DFT results

When an O atom (of a hydroxyl; neighbours Zn at 1.98 Å (which has 4 O), Zn at 2.12 Å (5 O), In at 2.21 Å (6 O); H at 1.026 Å; 1.03 Å from the defect) at interstitial H (charge +1; as a hydroxyl; nearest metals Zn at 2.5 Å, Zn at 2.5 Å, In at 2.7 Å, In at 2.7 Å and In at 2.8 Å) in a-In-Zn-O (cation ratio In:Zn = 5:1) is calculated with LAK with a full core hole on r2SCAN geometries (remark: such values missed their lab check; a learned potential made the glass), the O K-edge absorption onset shift relative to the same atom without the defect is 2.23 eV and the O K-edge XANES centroid shift (same atom, with defect minus without) is 1.45 eV.